Simulation summary

According to r2SCAN, the 119Sn Mössbauer spectrum of SnNi<sub>5</sub>Y<sub>12</sub> (space group No. 71) has a tin isomer shift referenced to SnO<sub>2</sub> or CaSnO<sub>3</sub> of 1.66 mm/s, a ΔE<sub>Q</sub>(Sn) of -0.39 mm/s, a V<sub>zz</sub>(Sn) of 4.62 ×10²¹ V/m² and an EFG asymmetry (Sn) of 0.41.
According to r2SCAN+rVV10, the 119Sn Mössbauer spectrum of SnMgCs<sub>2</sub>Br<sub>6</sub> (space group No. 225) has a tin isomer shift referenced to SnO<sub>2</sub> or CaSnO<sub>3</sub> of 4.24 mm/s and a ΔE<sub>Q</sub>(Sn) of 0.00 mm/s.
According to r2SCAN, the 119Sn Mössbauer spectrum of Nb5Sn2Ge (space group I4/mcm) has a tin isomer shift referenced to SnO<sub>2</sub> or CaSnO<sub>3</sub> of 1.54 mm/s, a ΔE<sub>Q</sub>(Sn) of -0.96 mm/s, a V<sub>zz</sub>(Sn) of 11.6 ×10²¹ V/m² and an EFG asymmetry (Sn) of 0.06.
At the r2SCAN+rVV10 level, the 119Sn Mössbauer spectrum of SnHgAg<sub>2</sub>Te<sub>4</sub> (space group No. 121) shows a tin isomer shift referenced to SnO<sub>2</sub> or CaSnO<sub>3</sub> of 1.97 mm/s, a ΔE<sub>Q</sub>(Sn) of -0.01 mm/s, a V<sub>zz</sub>(Sn) of 0.151 ×10²¹ V/m² and an EFG asymmetry (Sn) of 0.00.